{"compound": "Cs₂Au₂SnS₄", "space_group": "Fddd, orthorhombic", "system": "neutral missing Au atom, 36 atoms/cell", "method": "PBE0", "remark": "doubtful: the k-mesh, or the interpolation on it, may be too coarse", "calculated widest gap in the density of states around EF [eV]": 2.733, "calculated occupied-unoccupied gap [eV]": 0.203}
{"compound": "Na₄CoO₄", "space_group": "P-1, triclinic", "system": "Cl atom occupying an O lattice site (site 4 of 4), 1 of 16 replaced", "method": "hybrid DFT (HSE06)", "remark": "not the ground state", "calculated widest gap in the density of states around EF [eV]": 2.933, "calculated occupied-unoccupied gap [eV]": 2.933, "net spin magnetic moment per cell [μ_B]": 19, "highest spin moment of any atom [μ_B]": 3.188}
{"compound": "LiCl", "space_group": "P63/mmc", "measured": "LiCl (NaCl structure, Fm-3m): band gap 9.4 eV", "method": "HSE06+SOC", "calculated widest gap in the density of states around EF [eV]": 7.935, "calculated occupied-unoccupied gap [eV]": 7.935}
{"compound": "InAlO₃", "space_group": "R3, rhombohedral", "system": "Sn atom occupying an Al lattice site (site 2 of 2), 1 of 8 replaced", "method": "hybrid DFT (HSE06)", "calculated widest gap in the density of states around EF [eV]": 3.642, "calculated occupied-unoccupied gap [eV]": 0.000}
{"compound": "ZnTiNb₂O₈", "space_group": "P2, monoclinic", "system": "neutral missing O atom (site 3 of 4), 24 atoms/cell", "method": "DD-RSH-CAM", "calculated widest gap in the density of states around EF [eV]": 3.024, "calculated occupied-unoccupied gap [eV]": 1.809}
{"compound": "CaMn₂Bi₂", "space_group": "P-3m1, trigonal", "system": "Fe atom occupying a Mn lattice site, 1 of 12 replaced", "method": "r2SCAN+rVV10", "remark": "doubtful: the moment doesn't fit the electron count, so bands are partly filled on this k-mesh", "calculated widest gap in the density of states around EF [eV]": 0.254, "calculated occupied-unoccupied gap [eV]": 0.000}
{"compound": "hexagonal delafossite ScCuO₂", "system": "Pt atom occupying a Sc lattice site, 1 of 8 replaced", "measured": "undoped ScCuO2 (phase not stated): band gap 3.5 eV", "method": "hybrid DFT (HSE06)", "calculated widest gap in the density of states around EF [eV]": 2.020, "calculated occupied-unoccupied gap [eV]": 2.020, "net spin magnetic moment per cell [μ_B]": 1, "highest spin moment of any atom [μ_B]": 0.557}
{"compound": "thortveitite (Sc2Si2O7)", "space_group": "C2/m", "system": "Ni substituting for Sc, 1 in 6", "method": "hybrid DFT (HSE06)", "remark": "doubtful: the run may have ended in a false, metastable or unconverged electronic or spin state", "calculated widest gap in the density of states around EF [eV]": 2.130, "calculated occupied-unoccupied gap [eV]": 1.220, "net spin magnetic moment per cell [μ_B]": 1, "highest spin moment of any atom [μ_B]": 1.142}
{"compound": "In₃Ga₂Al₂Sb₇", "space_group": "Cm, monoclinic", "method": "HISS", "calculated widest gap in the density of states around EF [eV]": 0.821, "calculated occupied-unoccupied gap [eV]": 0.821}
{"compound": "BiIn2SbTe6", "system": "neutral Te vacancy (site 1 of 6) in a sheet, 20-atom cell", "method": "hybrid DFT (HSE06)", "calculated widest gap in the density of states around EF [eV]": 1.121, "calculated occupied-unoccupied gap [eV]": 1.121}
{"compound": "GaPb₅STe₅", "space_group": "P1, triclinic", "system": "large pair separation", "method": "hybrid DFT (HSE06)", "calculated widest gap in the density of states around EF [eV]": 0.910, "calculated occupied-unoccupied gap [eV]": 0.910}
{"compound": "AgTlI₂", "space_group": "I4/mcm, tetragonal", "system": "neutral Li in an interstitial position, 32 atoms/cell", "method": "hybrid DFT (HSE06)", "calculated widest gap in the density of states around EF [eV]": 2.242, "calculated occupied-unoccupied gap [eV]": 0.000}